monoclinic LaGaTe₂ (No. 11) by r2SCAN+rVV10 shifted to the HSE06 gap → n∞ 3.63, high-frequency relative permittivity 13.2, RI at 589 nm 4.50, static electronic birefringence 0.265, optical anisotropy Δn (589 nm) 0.650, E_onset (direct absorption, α = 1/μm) 1.57 eV
MgNiMnF6 (P-31c) by r2SCAN+U → minimum Mg–F interatomic distance 1.98 angstrom, minimum Ni–F interatomic distance 2.01 angstrom, minimum Mn–F interatomic distance 2.15 angstrom
hexagonal Cs₄RbNaBi₂ (No. 187) by r2SCAN+rVV10 → magnitude of CQ(Na) 3.28 MHz, highest nuclear quadrupole resonance frequency of sodium 1.64 MHz
orthorhombic scandium monogermanide (No. 62) by r2SCAN meta-GGA → interband ε2 averaged over 800–2500 nm 22
orthorhombic Hf₂RhIr (No. 63) by r2SCAN meta-GGA → reflectance dip wavelength 420 nm, reflectance at the local minimum of the reflection spectrum 42 %
MgMnPd6 (I4mm) by r2SCAN meta-GGA → mean atomic volume 15.1 A^3/atom
monoclinic barium triselenide (No. 7) by r2SCAN+rVV10 → E above hull 60 meV per atom, atomization energy per atom 3.79 eV per atom, ρ 4.92 g/cc [measured: BaSe3 (BaS3 type, P-421m): density = 5.52 g/cm³ (X-ray powder diffraction)]
orthorhombic SrFe₂OSe₂ (No. 59) by r2SCAN meta-GGA → average Bader charge of Sr 1.57 e, average Bader charge of Fe 1.00 e, average Bader charge of O -1.32 e, average Bader charge of Se -1.12 e